DFT results

AlN (aluminum nitride), W on the Al site (W_Al), charge state +2, 1 unpaired electron, free-carrier scattering neglected, defect concentration 1×10²⁰ cm⁻³, directionally averaged; r2SCAN + T-matrix and Boltzmann transport (remark: this method missed its lab check on dopants that give free carriers; the defect's scattering is probably a little low; leaves out scattering by the defect's spin or reorientation; the force constants are rough); κ_L at 200 K 111 W m⁻¹ K⁻¹; κ_L at 400 K 77.8 W m⁻¹ K⁻¹; κ_L at 600 K 60.3 W m⁻¹ K⁻¹
GaAs (gallium arsenide), Sn on the As site (Sn_As), 1 × 10^20 defects per cm^3, each with charge +1 and 2 unpaired electrons, no phonon scattering by free carriers; r2SCAN + T-matrix and Boltzmann transport (remark: this method missed its lab check on dopants that give free carriers; the defect's scattering is probably a little low; leaves out scattering by the defect's spin or reorientation; rough, as its electronic state depends on the k-points; sensitive to a small gap between the defect's levels); κ_L at 200 K 34.1 W m⁻¹ K⁻¹; κ_L at 400 K 19.4 W m⁻¹ K⁻¹; κ_L at 600 K 13.6 W m⁻¹ K⁻¹
ZnO (zinc oxide), C on the O site (C_O), q = +4, C relaxed into a vacancy–C_i-like complex, phonon–electron scattering omitted, n_def = 1 × 10^20 cm^-3, directional avg.; HSE06 (partly with r2SCAN force constants) + T-matrix and Boltzmann transport (remark: the same calculation in r2SCAN missed its lab check on dopants that give free carriers; the defect's scattering is probably a little low; from a small supercell, whose images affect the defect strongly; rough, as an atom is too loosely held to be harmonic; the force constants are rough); κ_L at 200 K 21.0 W m⁻¹ K⁻¹; κ_L at 400 K 13.8 W m⁻¹ K⁻¹; κ_L at 600 K 10.4 W m⁻¹ K⁻¹
zinc-blende GeSi (space group F-43m), Ir on Si's site, ordered model, charge +1, no free-carrier scattering, 1e20 defects/cm³; PBEsol (partly with r2SCAN force constants) + T-matrix and Boltzmann transport (remark: the same calculation in r2SCAN missed its lab check on dopants that give free carriers; from a small supercell, whose images affect the defect strongly; the real, disordered material conducts heat much less well); κ_L at 200 K 48.1 W m⁻¹ K⁻¹; κ_L at 400 K 29.3 W m⁻¹ K⁻¹; κ_L at 600 K 21.9 W m⁻¹ K⁻¹
zinc-blende boron phosphide (space group F4̄3m, cubic), N interstitial defect (Nᵢ), charge -1, defect conc. 1E20 cm-3, w/o free-carrier scattering; r2SCAN + T-matrix and Boltzmann transport (remark: this method missed its lab check on dopants that give free carriers; may not be converged in the phonon mesh; rough, as an atom is too loosely held to be harmonic); κ_L at 200 K 412 W m⁻¹ K⁻¹; κ_L at 400 K 189 W m⁻¹ K⁻¹; κ_L at 600 K 129 W m⁻¹ K⁻¹
ZnTe (space group F-43m), F on Te's site, charge +1, F relaxed off the site, no free-carrier scattering, 1e20 defects/cm³; r2SCAN + T-matrix and Boltzmann transport (remark: this method missed its lab check on dopants that give free carriers; the defect's scattering is probably a little low); κ_L at 200 K 8.72 W m⁻¹ K⁻¹; κ_L at 400 K 5.66 W m⁻¹ K⁻¹; κ_L at 600 K 4.22 W m⁻¹ K⁻¹